Within HSE06-D3//r2SCAN+rVV10, EtOH adsorbed on 4H-SiC(000-1), with one H on each top C atom (associative (non-dissociative) adsorption at 1.02 nm⁻²) (remark: not checked against measurements) is found to have an adsorption energy (negative if bound) of -0.32 eV.

NH<sub>3</sub> adsorbed on Ru(0001) with a precoverage of 3.9 C<sub>2</sub>H<sub>5</sub> nm⁻² (slab area 1.02 × 10⁻¹⁴ cm² per cell) was studied in RPBE//rev-vdW-DF2 (remark: the same calculation in rev-vdW-DF2 missed its lab check on clean surfaces), where its adsorption energy (negative if bound) equals -0.05 eV and its change in adsorption energy from the clean surface (positive if weaker) equals 0.59 eV.

Zr(NMe2)4 adsorbed on Si(111), with one CH3 on each top Si atom (coverage 0.87 per nm², intact) was studied in RPBE-D3//r2SCAN+rVV10 (remark: not checked against measurements), where its adsorption energy (negative if bound) equals -0.54 eV.

Within optB88-vdW//rev-vdW-DF2, NiCl<sub>2</sub> adsorbed on the (110) face of NiAl terminated by both aluminum and nickel and already bearing 22.4 nickel adatoms per square nanometer (slab area 0.94 × 10⁻¹⁴ cm² per cell) (remark: the same calculation in rev-vdW-DF2 missed its lab check on clean surfaces; the surface itself rearranges; the layer rearranges into a higher form than its reference, and a lower one may exist; an adsorbed state may be short-lived) is found to have an adsorption energy (negative if bound) of -4.17 eV and a change in adsorption energy from the clean surface (positive if weaker) of -1.08 eV.